Computed values

Within DFT-LDA, CrHfN2 [P-3m1, trigonal] is found to have a magnetization M of 0.58 μ_B/atom.
TaVCo6 [Cmmm] (1 + 1 superlattice) was studied in PW91, where its magnetization M equals 0.50 μ_B/atom.
Within SCAN, Fe3Mn3Ge2 [P-6m2, hexagonal] is found to have a magnetization M of 1.71 μ_B/atom.
Within DFT-LDA, RuZrPb2O6 [R3m, rhombohedral] is found to have a magnetization M of 0.20 μ_B/atom.